DFT results

GW (G₀W₀@r²SCAN) gives triclinic Br3 I3 Na1 (P1, no. 1) (start: r²SCAN) a calculated Eg of 2.6 eV.
DD-r²SCANH with spin-orbit coupling gives orthorhombic Cs2SnCl4 (cesium tin chloride) (Aea2, no. 41) a calculated Eg of 4.7 eV.
DFT-r2SCAN predicts that hexagonal LaAuSb (lanthanum gold antimonide) (P-6m2, no. 187) has a calculated Eg of 0.0 eV.
DD-r²SCANH with spin-orbit coupling gives rhombohedral Na3AuS2 (sodium gold sulfide) (R-3c, no. 167) a calculated Eg of 4.4 eV.
DFT-r2SCAN predicts that LuPtSi (Pnma) has a calculated Eg of 0.0 eV.
optB86b-vdW predicts that tetragonal Cu2 F4 S2 Sr3 (I4/mmm, no. 139) has a calculated Eg of 1.7 eV.
DFT-HSE06 predicts that monoclinic N1 O6 Ta3 (Cc, no. 9) has a calculated Eg of 3.1 eV.
GW (G₀W₀@r²SCAN) predicts that cubic LaPtSb (lanthanum platinum antimonide) (F-43m, no. 216) (start: r²SCAN) has a calculated Eg of 0.6 eV.
DFT-HSE06 gives Sr2CaH6 (P-3m1) a calculated Eg of 1.5 eV.
DFT-r2SCAN gives orthorhombic intermetallic HfPdAu2 (Pmmn, no. 59) a calculated Eg of 0.0 eV.
r²SCAN+rVV10 gives rhombohedral MgHfF6 (magnesium hafnium fluoride) (R-3, no. 148) a calculated Eg of 8.7 eV.
DFT-HSE06 gives rhombohedral Ca3Hg2I6 (calcium mercury iodide) (R-3m, no. 166) a calculated Eg of 2.8 eV.